Task: estimate the PBEsol+D3(BJ) result for K2ClBr in R-3m.
Answer: volume per atom 30.7 Å3/atom

Q: What does rev-vdW-DF2 give for WMo3S4Se4 in Pm (+1% biaxial strain in the (001) plane)?
A: The volume per atom is 19.5 Å3/atom.

Q: What does PET-OMat-S (machine-learned potential) give for rhombohedral AlInPAs in R3m (under biaxial strain of +0.8% in the (11-20) plane)?
A: The volume per atom is 25.2 Å3/atom.

Q: What does PET-MAD-S 1.6 (machine-learned potential) give for orthorhombic Al4PAs3 in Pmm2 (under biaxial strain of +2% in the (001) plane)?
A: The volume per atom is 22.8 Å3/atom.

Task: estimate the r2SCAN meta-GGA result for tetragonal RuCoAl2 in P4/mmm (pressure: 9 GPa).
Answer: volume per atom 11.9 Å3/atom

Q: What does DFT-LDA give for tetragonal WGeSi in P4mm?
A: The volume per atom is 14.0 Å3/atom.

Q: What does r2SCAN+rVV10 give for trigonal CoNi2Si6 in P-3m1 (under biaxial strain of -1.5% in the (0001) plane)?
A: The volume per atom is 12.4 Å3/atom.

Task: estimate the PET-OMat-S (machine-learned potential) result for monoclinic GeSi2N4 in Pm (pressure: 5 GPa).
Answer: volume per atom 11.0 Å3/atom